- ordered In₀.₅Ga₀.₅P₀.₅Sb₀.₅ (R3m), +3.6% [0001] uniaxial strain: GGA-PBEsol density of electronic states g(E) within roughly 0.2 eV on either side of the Fermi level 0.116 states/eV per atom, strain energy per atom 9.969 meV per atom, σ (uniaxial, tension positive) 3.172 GPa
- Hf4Ni4AlGaSb2 (I-4): SCAN (remark: doubtful: it includes the strain energy of another functional's geometry) E_f -0.77 eV per atom
- LaY₃Pd₄O₁₀ (Pm): HSE calculated VBM–CBM gap 2.92 eV
- Fr₂CaH₄ (I4/mmm): HSE calculated VBM–CBM gap 3.69 eV
- Ga₅C₃N (P6₃mc): GGA-PBEsol mean atomic volume 12.1 A^3/atom
- NaLi₅Br₂I₄ (Cmmm): r²SCAN mean electronic dielectric constant ε∞ 3.481, zero-frequency electronic refractive index (directional average) 1.866
- TaNbMoP₃ (Cm): GGA-PBEsol polycrystalline longitudinal elastic wave velocity vl 6.805 km/s, aggregate shear-wave velocity VS 3.968 km/s, elastic-constant Debye temperature TD 530.8 K
- BaPb₂O₃ (C2/c): BEEF-vdW E_f -1.73 eV per atom
- Ba₂ZrPdO₆ (Fm3̄m): GGA-PBEsol Poisson's ratio from the Hill-averaged bulk and shear moduli 0.259, polycrystalline longitudinal elastic wave velocity vl 6.490 km/s, aggregate shear-wave velocity VS 3.702 km/s, elastic-constant Debye temperature TD 515.0 K
- MgCdZnTe₃ (R3m): SevenNet-l3i5+D3(BJ) (machine-learned potential) E_f -0.51 eV per atom
- ordered Cd₀.₇₅Zn₀.₂₅S₀.₅Te₀.₅ (P3m1), under 6 GPa pressure: r²SCAN lowest optical phonon frequency at Γ (imaginary shown as negative) 10.90 cm⁻¹
- In₅GaAs₃P₃ (P3m1): GGA-PBEsol mean atomic volume 25.9 A^3/atom
- BaCuZnSn (R3m): r²SCAN mean atomic volume 26.1 A^3/atom
- CdLaPt2Al2 (P-3m1): SevenNet-l3i5 (machine-learned potential) (remark: without LO-TO splitting) highest phonon wavenumber at q = 0 (without LO–TO splitting) 272 cm⁻¹
- Ca2PtAu3 (R-3m), on the lattice of Ca2PtNi3: GGA-PBEsol out-of-plane (c-axis) ρλ product 15.26 10⁻¹⁶ Ω m²
- ordered Hf₀.₅Zr₀.₅Ni₂ (F4̄3m): GGA-PBEsol E_f -0.47 eV per atom